Calculated properties

trigonal HfS2(0001)/cubic BeSe(111)A; r2SCAN+rVV10; interface separation energy: 0.396 J m⁻²; minimum interfacial distance: 2.33 Å; interfacial dipole energy: -0.0965 eV
Ta-Os-Al compound TaOs4Al3 (Pmma); r2SCAN; net magnetization: 0.00 μB per atom
In0.625Al0.0625Ga0.3125As/InxAl1−xP (x = 0.8125) heterostructure, pseudomorphic on InP(001); HSE06 + spin-orbit coupling; ΔEc (In0.8125Al0.1875P relative to In0.625Al0.0625Ga0.3125As): 0.561 eV; ΔEv (In0.625Al0.0625Ga0.3125As relative to In0.8125Al0.1875P): 0.485 eV; theoretical energy gap of In0.625Al0.0625Ga0.3125As: 0.630 eV; theoretical energy gap of In0.8125Al0.1875P: 1.68 eV
Pbca ZnSb(100) on P-4m2 AlGaAs2(001) [zincblende (100)]; r2SCAN+rVV10; interface separation energy: 0.710 J m⁻²; minimum interfacial distance: 2.39 Å; interfacial dipole energy: 0.434 eV
Pbam Y4C5(100) on Fm-3m KH(110); r2SCAN+rVV10 (remark: this method failed a lab check: work of separation); interface separation energy: 1.03 J m⁻²
cubic CaS(100) with a cubic KMgF3(100) overlayer, coincidence cell 2; r2SCAN+rVV10 with HSE06 band edges; ΔEv (KMgF3 relative to CaS): -3.98 eV; ΔEc (KMgF3 relative to CaS): 2.42 eV
cubic NaI(110)/cubic RuTe2(110), coincidence cell 2; r2SCAN+rVV10; interface separation energy: 0.530 J m⁻²; minimum interfacial distance: 2.80 Å; interfacial dipole energy: -0.853 eV
AlxGa1−xAs (x = 0.125)/AlxGa1−xAs (x = 0.0625) heterostructure, pseudomorphic on GaAs(001); HSE06 + spin-orbit coupling; ΔEc (Al0.0625Ga0.9375As relative to Al0.125Ga0.875As): -0.0297 eV; ΔEv (Al0.125Ga0.875As relative to Al0.0625Ga0.9375As): -0.0359 eV; theoretical energy gap of Al0.125Ga0.875As: 1.44 eV; theoretical energy gap of Al0.0625Ga0.9375As: 1.37 eV
trigonal CaI2(0001)/trigonal Mg3Sb2(0001); r2SCAN+rVV10; interface separation energy: 0.240 J m⁻²; minimum interfacial distance: 3.23 Å; interfacial dipole energy: -0.704 eV
orthorhombic ZnSb(001)/cubic MgO(100); r2SCAN+rVV10; interface separation energy: 0.315 J m⁻²; minimum interfacial distance: 3.21 Å; interfacial dipole energy: 0.139 eV
orthorhombic Bi2SiO5(110) with a cubic KF(100) overlayer, coincidence cell 2; r2SCAN+rVV10 with HSE06 band edges; ΔEv (KF relative to Bi2SiO5): -2.47 eV; ΔEc (KF relative to Bi2SiO5): 2.20 eV
tetragonal LaOBr(001) with a cubic BaF2(110) overlayer; r2SCAN+rVV10 with HSE06 band edges; ΔEv (BaF2 relative to LaOBr): -0.724 eV; ΔEc (BaF2 relative to LaOBr): 3.09 eV
cubic Pt(111)/cubic ZnTe(110), coincidence cell 2; r2SCAN+rVV10; minimum interfacial distance: 2.47 Å; interfacial dipole energy: 1.49 eV
rhombohedral SbI3(0001) with a tetragonal ZrO2(101) overlayer; r2SCAN+rVV10 with HSE06 band edges; ΔEv (ZrO2 relative to SbI3): -1.73 eV; ΔEc (ZrO2 relative to SbI3): 1.78 eV
rhombohedral Ni3S2(01-12)/cubic CdO(100); r2SCAN+rVV10; minimum interfacial distance: 1.88 Å; interfacial dipole energy: 0.847 eV
hexagonal ZnO(11-20)/tetragonal AlInP2(112) [zincblende (110)]; r2SCAN+rVV10; interface separation energy: 1.20 J m⁻²; minimum interfacial distance: 1.68 Å; interfacial dipole energy: 0.0161 eV
hexagonal NbN(10-10)/cubic BeS(110) interface; r2SCAN+rVV10 with HSE06 band edges (remark: this method failed a lab check: a barrier's change between two metals on one substrate); n-type SBH: 2.00 eV; p-type SBH: 2.08 eV
trigonal CaMg2As2(0001) with a cubic KMgF3(110) overlayer; r2SCAN+rVV10 with HSE06 band edges; ΔEv (KMgF3 relative to CaMg2As2): -7.30 eV; ΔEc (KMgF3 relative to CaMg2As2): 0.654 eV
cubic Cu(111)/hexagonal Ti2InN(0001); r2SCAN+rVV10; interface separation energy: 4.28 J m⁻²; minimum interfacial distance: 2.41 Å; contact potential difference Φ(Cu) − Φ(Ti2InN): 0.0147 eV
Ho on BAs(001); r2SCAN; interfacial energy: -1.71 J m⁻²
β-tellurium(VI) oxide; HSE06 with spin-orbit coupling where it matters, at 300 K; conduction-band DOS effective mass from HSE06: 0.50 mₑ
bilayer with HfSeS on top of WS2; HSE06 with r2SCAN's spin-orbit shift; theoretical energy gap of WS2: 2.04 eV; theoretical energy gap of HfSeS: 1.41 eV
cubic Pt(111)/hexagonal MgTe(11-20); r2SCAN+rVV10; minimum interfacial distance: 2.54 Å; interfacial dipole energy: 1.37 eV
cubic Xe(100)/hexagonal CaAgP(10-10); r2SCAN+rVV10; interface separation energy: 0.208 J m⁻²; minimum interfacial distance: 3.36 Å; interfacial dipole energy: -0.490 eV